Simulation summary

HISS predicts that the (100) surface of K2NaNbSe4 (I-42m) (8.0 Å film) (remark: doubtful: the cells may differ in a second way, such as a distortion that only some of them made, so their differences needn't come from the stated change) has an ionization energy of 6.6 eV.
HSEsol predicts that Co at the Mo position in Mo2C (molybdenum hemicarbide) (#162) (1 in 18) has a DOS near EF (about ±0.4 eV) of 0.457 states/eV per atom.
hybrid DFT (HSE06) predicts that Mg4In2N (110) (#141) (4.6 Å film) has a calculated energy gap of 0.0 eV.
HSE12 predicts that the neutral Cu vacancy (6-fold site) in MgCu5 (#216) (48-atom cell) has a DOS near EF (about ±0.4 eV) of 0.253 states/eV per atom.
PBEsol+D3 predicts that a (100) film of RbMgAgTe2 (about 9 Å thick) has an E_vac − E_CBM of 2.9 eV.
HSE12 gives AlB2-type yttrium diboride (10-11) (15.9 Å film) a calculated energy gap of 0.0 eV. Experiment gives bulk YB2 (P6/mmm) a band gap of 0 eV (metallic, no gap).
HLE16 gives a sheet of MgGeF4 (P1) (1 layer) an E_vac − E_CBM of 2.1 eV.
DD-r²SCANH gives a neutral Tl-on-S antisite in RbTlS (#12) (36-atom cell) (remark: doubtful) a calculated widest gap in the density of states around EF of 1.575 eV.
hybrid DFT (HSE06) gives PdNiTe (010) (#62) (3.7 Å film) an E_vac − E_CBM of 4.5 eV.
DFT (LDA) predicts that the neutral Ni vacancy (site 1 of 4) in Sc3Ni8In (#156) (36-atom cell, from the pure elements) (remark: doubtful: it includes the strain energy of another functional's geometry) has a formation energy of 2.1 eV.
r²SCAN+SOC predicts that In at the Sn position in AuCu5Sn6 (#148) (1 in 12) (remark: doubtful: it includes the strain energy of another functional's geometry) has a substitution energy of -0.2 eV.
DFT (PBEsol) gives ordered AgAl0.5Ga0.5S0.5Te1.5 (#1) a speed of sound (shear waves, polycrystal) of 1.815 km/s and an elastic Debye temperature θD of 201.6 K.
SevenNet-0 (machine-learned potential) gives Ge5Si7 (#25) a bulk modulus K of 75 GPa.
hybrid DFT (HSE06) predicts that Ti6PtTe2 (10-10) (#189) (18.7 Å film) has a DOS near EF (about ±0.2 eV) of 0.520 states/eV per atom.
rVV10 gives a two-dimensional (2D) nanosheet of HfVS2TeSe a net spin moment of 0.2 μB/atom.
r²SCAN-L predicts that Au3GaSn (010) (#11) (8.4 Å film) (remark: doubtful: it includes the strain energy of another functional's geometry) has a surface energy γ of 0.6 J m-2.